Computed values

Task: estimate the HSE06 result for a ScIn₂AlN₄(11-20) slab (R3m) (7.9 Å slab) (remark: doubtful: the k-mesh, or the interpolation on it, may be too coarse).
Answer: electron affinity (EA) 4.32 eV